Calculated properties

According to DFT-PBEsol, Co6N (space group P-31m) has a volume per atom of 9.8 Å3/atom. At the rev-vdW-DF2 level, TeAsI (space group C2/m) shows a volume per atom of 31.7 Å3/atom. At the MVS level, NiPtAg4Cu10 (space group Pm) shows a mean density of states in a window of roughly ±0.4 eV centred on EF of 0.370 states/eV per atom. At the DFT-PBEsol level, SrSiCl6 (space group Fm-3m) shows a ΔEf of -1.51 eV/atom. According to DFT-HSE06, KLiCrO4 (space group I-4) (+1% biaxial strain parallel to (001)) has an out-of-plane strain normal to (001) of -1.281 %. According to DFT-HSE06, Sr2HfNbSe6 (space group P4/mmm) (remark: doubtful: it includes the strain energy of another functional's geometry) has a ΔEf of -1.38 eV/atom. According to B3PW91, Cu4Cd2Ge2SeSTe6 (space group Cm) (-1.5% biaxial strain parallel to (001)) has a calculated bandgap of 0.94 eV. According to DFT (LDA), InO (space group Immm) has a conduction-band effective mass of 0.12 m_e. According to DFT (LDA), Ca2MnBr6 (space group R-3) (remark: doubtful) has a conduction-band effective mass of 3.58 m_e. According to DFT-r2SCAN, BaSrZrTiO6 (space group F-43m) (uniaxial [001] strain of +1.5%) has a crystal density of 5.641 g/cc, an average nearest-neighbour interatomic distance of 2.166 Å, a minimum first-shell distance around Sr of 2.865 Å, a longest center-to-vertex distance in the Sr coordination polyhedron of 2.892 Å and an average Poisson strain of -0.332 %. At the DFT-PBEsol level, Mg2HfZrN4 (space group P2/m) (remark: doubtful) shows a conduction-band effective mass of 0.33 m_e. According to PET-MAD-S 1.6 (machine-learned potential), Ag2CuAlSe4 (space group I-4) has a Voigt–Reuss–Hill shear modulus of 7.80 GPa, a Hill Young's modulus EH of 22.37 GPa, a second-order elastic constant C11 of 62.65 GPa, a second-order elastic constant C12 of 56.34 GPa, a second-order elastic constant C13 of 52.02 GPa and a second-order elastic constant C33 of 65.42 GPa. At the DFT-r2SCAN level, Ti3Co3RuAl (space group C2221) shows a volume per atom of 13.2 Å3/atom. According to rVV10, C14H8S6 (space group P21/c) (at 2 GPa) has a conduction-band effective mass of 1.82 m_e. At the rSCAN level, cubic antiperovskite Ba3SnO (+3.6% biaxial strain parallel to (110), zero out-of-plane strain) shows an energy relative to the unstrained structure of 22.55 meV per atom and a half-trace of the in-plane stress tensor (compression negative) of 2.973 GPa. According to MACE-MPA-0 (machine-learned potential), TaW5Mo (space group Fmm2) (-1.5% biaxial strain parallel to (001)) has an energy relative to the unstrained structure of 12.70 meV per atom and a half-trace of the in-plane stress tensor (compression negative) of -8.540 GPa.